DFT results

PBEsol (partly with r2SCAN force constants) + T-matrix run on wurtzite AlN in P63mc, Ru on Al's site, charge -2, 3 unpaired electrons (remark: not checked against measurements; the defect's scattering is probably a little low; a charged defect's resonance can depend on the cell's size; leaves out scattering by the defect's spin or reorientation) finished: ν_res, lowest resonant scattering frequency of phonons, sharp or broad, from phase shifts = 2.7 THz
PBEsol (partly with r2SCAN force constants) + T-matrix run on wurtzite GaN in P63mc, interstitial P, neutral, 1 unpaired electron (remark: not checked against measurements; leaves out scattering by the defect's spin or reorientation; from a small supercell, whose images affect the defect strongly) finished: ν_res, lowest resonant scattering frequency of phonons, sharp or broad, from phase shifts = 3.1 THz